{"formula": "LaScTi2O6", "sg": "R3", "xc": "r2SCAN", "lattice parameter a [Å]": 5.469, "lattice constant c [Å]": 14.04, "crystal density [g/cc]": 5.146, "mean NN distance [Å]": 2.062, "average distance d_avg from Ti to the 6 nearest atoms [Å]": 2.075}
{"formula": "Cu2CdSnSTe3", "sg": "Cm", "case": "As_{Te} center (site 2 of 2), 1 in 12", "xc": "r2SCAN", "lattice parameter a [Å]": 8.519, "unit-cell parameter b [Å]": 8.580, "lattice constant c [Å]": 7.308, "average nearest-neighbor distance at the 4-coordinate dopant site [Å]": 2.478, "ΔV_atom/V_atom [%]": -1.531}
{"formula": "γ-MoC", "sg": "P-6m2", "case": "Si substituting for Mo, 1 in 18", "xc": "PBEsol", "lattice parameter a [Å]": 2.889, "lattice constant c [Å]": 2.798, "average nearest-neighbor distance at the 6-coordinate dopant site [Å]": 2.197, "ΔV_atom/V_atom [%]": -0.461}
{"formula": "YSi3", "sg": "I4/mmm", "case": "As_{Si} center (site 2 of 2), 1 in 24", "xc": "r2SCAN", "lattice parameter a [Å]": 7.249, "lattice constant c [Å]": 10.84, "average nearest-neighbor distance at the 5-coordinate dopant site [Å]": 2.696, "ΔV_atom/V_atom [%]": 0.836}